First-principles data

DFT-HSE06 gives a (11-20) film of HgZn2S3 (about 8 Å thick (on the ordered crystal's own axes), with Te for the outermost S) a calculated energy gap of 2.67 eV.
DFT-HSE06 gives the neutral In vacancy (Vac_{In}) in V6PtIn [Pm-3] (relative to the pure elements, supercell of 32 atoms) (remark: doubtful: it includes the strain energy of another functional's geometry) an energy of formation of 3.26 eV.
r2SCAN+rVV10 predicts that a substitutional Ag impurity at the Ni site (Ag_{Ni}) in beta-nickel monoaluminide (1/16 substitution) has a DOS within ~0.4 eV of E_F of 0.410 states/eV per atom.
r2SCAN+D3(BJ) predicts that neutral Sn on the S site (Sn_{S}) (site 2 of 4) in ZrSnPt2S8 [P-3m1] (supercell size: 36 atoms) has a calculated ε(lowest unoccupied) − ε(highest occupied) of 0.000 eV.
r2SCAN+D3(BJ) gives Sn4S3Se2Te3 [P3m1] a unit-cell edge length a of 3.864 Å and a unit-cell parameter c of 25.20 Å.
r2SCAN+SOC gives Si substituting for Ga (next to 6 Co and 2 Fe) in FeCo5Ga6 [C2/m] (1 in 12) a DOS within ~0.4 eV of E_F of 0.471 states/eV per atom.
r2SCAN+SOC predicts that HfTi3V2Ta4C10 [Pm] (remark: doubtful: it includes the strain energy of another functional's geometry) has a ΔH_mix relative to Ti2VTa2C5 (R3m) and Hf2VTa2C5 (R3m) of 6.998 meV/atom.
PET-OMAD-S (machine-learned potential) gives the (110) surface of YZr2Ga [Cmcm] (8.3 Å film) a surface formation energy of 1.55 J/m².